First-principles data

We ran r2SCAN on the Hf_Al-H_i complex in corundum (Al2O3) (most stable geometry for each charge state) (remark: not checked against measurements) and found that its charge-state transition level (0/-1) referenced to the VBM is 6.77 eV, its dε(0/-1)/dP, referenced to the VBM is 15 meV/GPa and its pressure coefficient of E_C − ε(0/-1) is 34 meV/GPa.
When a surface Si atom (bonded to 3 C, and to N of the adsorbate; level with the adsorbate-free surface's top heavy atom; one of 3 alike) beside intact adsorbed Hf(NMe2)4 on bare 4H-SiC(11-20) (coverage 0.93 per nm²) is calculated with PBEsol ΔSCF on r²SCAN+rVV10 geometries (remark: its lab check passed, but had no case like this; partly dissociated, with a bond stretched by over 18%), the binding energy E_b of the silicon 2p3/2 level with respect to the vacuum level of the surface without adsorbates (calibrated to one measured line) is 105.68 eV and the E_B(Si 2p3/2) − E_B(substrate Si 2p3/2) is 0.11 eV.
When the reaction OH* + phenol → OPh* + H2O (surface group's replacement) on hydroxylated bixbyite In2O3(111) surface with a bridging OH density of 3.4 nm⁻² (surface supercell of 1.78 nm²) is calculated with HSE06-D3(BJ)//r²SCAN+rVV10 (remark: not checked against measurements; no saddle was found; the barrier from the intact adsorbed state is unknown; the product isn't quite the equation's), the energetic span of the reaction path, desorption included (largest rise from any state to a later one) is 1.20 eV.
We ran harmonic transition-state theory on optB88-vdW//rev-vdW-DF2 on the reaction Ti(NH3)CpCl3* → TiCpCl3* + NH3* on N/Ti-terminated TiN(100) (remark: the same calculation in rev-vdW-DF2 missed its lab check on barriers; an adsorbed state has a lower form, perhaps behind a barrier) and found that its log10 of the backward rate constant in site⁻¹ s⁻¹ at 300 °C and unit coverages is 9.5.
We ran r²SCAN ΔSCF on an O atom (neighbours Ga at 1.86 Å (which has 4 O), Ga at 1.93 Å (4 O), Ga at 1.97 Å (4 O); 1.86 Å from the defect) at an O vacancy (charge +2; the missing O was bonded to 2 Ga and 1 Zn; nearest metals Ga at 2.0 Å, Ga at 2.4 Å, Zn at 2.7 Å, Ga at 3.5 Å and Ga at 3.7 Å) in non-crystalline Ga-Zn oxide of metal composition Ga:Zn = 1:1 (remark: not checked against measurements; a learned potential made the glass; without the cell's charged background, about 0.2 eV higher per unit of positive charge) and found that its ΔE_B(O 1s) with respect to the pristine-film O average is 0.86 eV.
When H elimination from adsorbed cyclo[C(CHCH2)CHCHCHCH] to adsorbed cyclo[C(CHCH)CHCHCHCH] plus adsorbed H on the Al-terminated Ni2Al3(10-11) surface is calculated with rev-vdW-DF2, the C-H separation at the saddle point for the dissociating bond is 1.66 Å, the imaginary frequency of the transition state (magnitude, rigid slab) is 824 cm-1, the transition-state net Bader charge of the adsorbate is -2.64 e and the E_ZPE(TS) − E_ZPE(IS) is -0.20 eV.
We ran PBEsol ΔSCF on r²SCAN+rVV10 geometries on a surface Ge atom (bonded to 3 Ge, and to Ru of the adsorbate; 1.2 Å below the adsorbate-free surface's top heavy atom; one of 2 alike) beside reacted RuO4 (split into GeHO3Ru (with GeH from the slab, on Ge) and O (on Ge)) on H/Ge(100)-(2×1) (1 ML, one H per dimer atom) (adsorption density 0.78 nm⁻²) (remark: its lab check passed, but had no case like this; a 3p hole stands in for the 3d one; other products may be lower) and found that its binding energy E_b of the germanium 3d5/2 level with respect to the vacuum level of the surface without adsorbates (calibrated to one measured line) is 33.63 eV and its E_B(Ge 3d5/2) − E_B(substrate Ge 3d5/2) is -0.07 eV.
When dissolved Pd in Nb2N (P-31m) (rich limits set by the pure elements or spontaneous vacancies, ignoring other compounds) is calculated with RPBE on r²SCAN geometries (remark: not checked against measurements; a lower, disordered structure isn't counted; this route is in doubt), the Nb-rich equilibrium activation enthalpy of interstitial diffusion, with its most stable site as the zero of energy is 4.03 eV and the N-rich equilibrium activation enthalpy of interstitial diffusion, with its most stable site as the zero of energy is 5.25 eV.
We ran harmonic transition-state theory on r²SCAN+rVV10//rev-vdW-DF2 on the reaction (CH3)2NNH2* → N(CH3)2* + NH2* on Ru(0001) precovered with 1.3 dmpd per nm² (1.59 nm² cell, dmpd: 2,4-dimethylpentadienyl) (remark: the same calculation in rev-vdW-DF2 missed its lab check on clean surfaces' barriers; any barrier to entering the layer is left out; may be too fast, as any rise to the separated fragments isn't counted) and found that its log₁₀ of the reaction probability per gas-surface collision at 300 °C, without blocking by the layer is 0.0.
When N diffusion along the coherent interface of Rh(111) with Ru(0001) (commensurate 1:1 supercell, rotated 0°, with Ru strained -0.6%/-0.6%) is calculated with r2SCAN (remark: this method missed its lab check; an idealized interface), the diffusion activation energy along [-101], including any defect formation is 1.23 eV, the diffusion activation energy along [1-21], including any defect formation is 1.23 eV, the change in diffusion activation energy from bulk to boundary (direction of lowest activation energy) is -0.01 eV and the activation energy in the easiest direction minus the bulk value, plus the segregation energy is -0.14 eV.
When the B_Mg-B_Mg complex in MgO (charge -1, spin 1/2, about C2v symmetry, nucleus: Mg with 6 O at 2.05 to 2.20 Å, 2.7 Å from the atom with the most spin, mean of 4 alike) is calculated with HSE06, the ²⁵Mg nuclear quadrupole coupling constant is 4.55 MHz, the η is 0.40 and the atomic spin population (Voronoi partitioning) is 0.003 electrons.
When the La_Zr-N_O complex in monoclinic ZrO2 (charge -1, spin 1/2, on the O site with 4 Zr at a mean 2.21 Å, about C1 symmetry, nucleus: Zr with 6 O at 2.05 to 2.36 Å and 1 N at 2.19 Å, 2.19 Å from the atom with the most spin) is calculated with PBEsol on HSE06 geometries (remark: this charge is never the stable one), the ⁹¹Zr quadrupole coupling constant C_Q is -30.7 MHz and the atomic spin population (Voronoi partitioning) is -0.003 electrons.